Simulation summary

1. amorphous 59.4SiO2·14.3La2O3·26.3ZrO2: r²SCAN+rVV10 (remark: a learned potential made the glass) κ_min (Cahill-Pohl, 300 K) 0.91 W/mK, high-temperature k_min from the Cahill model 1.0 W/mK, longitudinal speed of sound 5.07 km/s, shear-wave velocity V_S 2.73 km/s
2. amorphous Si10B20N30H40 (at.%, 1.727 g/cc): r²SCAN+rVV10 (remark: a learned potential made the glass) ⟨Z*⟩ of B 1.74 e, ⟨Z*⟩ of H -0.12 e, ⟨Z*⟩ of N -1.86 e, ⟨Z*⟩ of Si 2.62 e
3. amorphous Si0.72Zr0.21Al0.07O0.405N1.04: r²SCAN+rVV10 (remark: a learned potential made the glass) isochoric specific heat capacity from harmonic phonons at 100 K 0.174 J/g·K, isochoric specific heat capacity from harmonic phonons at 150 K 0.300 J/g·K, isochoric specific heat capacity from harmonic phonons at 200 K 0.413 J/g·K, isochoric specific heat capacity from harmonic phonons at 250 K 0.509 J/g·K, isochoric specific heat capacity from harmonic phonons at 300 K 0.589 J/g·K, isochoric specific heat capacity from harmonic phonons at 400 K 0.705 J/g·K
4. amorphous Si70B13C17 (2.531 g/cc): r²SCAN+rVV10 (remark: a learned potential made the glass) isochoric specific heat capacity from harmonic phonons at 500 K 0.937 J/g·K, isochoric specific heat capacity from harmonic phonons at 600 K 0.975 J/g·K
5. amorphous Si0.63Y0.37O1.064N0.501: r²SCAN+rVV10 (remark: a learned potential made the glass; this method failed its lab check; its conductivities tend to be low) κ_AF at 600 K 0.962 W/mK
6. amorphous As34Te66: r²SCAN+rVV10 (remark: a learned potential made the glass) ρ 5.462 g/cm^3, elastic modulus (E) 19.683 GPa, mean coordination number ⟨r⟩ 2.440, average bond length 2.688 Å, energy of formation from the elements 0.120 eV per atom
7. amorphous Ge40Se26S34: r²SCAN+rVV10 (remark: a learned potential made the glass; this method failed its lab check; its conductivities tend to be low) AF thermal conductivity at 300 K 0.193 W/mK, heat diffusivity at 300 K 0.137 mm²/s
8. amorphous Ga2O3, Al on Ga's site: HSE (remark: this method missed its lab check; a learned potential made the glass; only 3 of 6 sites gave a value) standard deviation of the site distribution of vertical levels for the +1 to 0 transition, referenced to the valence band top 0.40 eV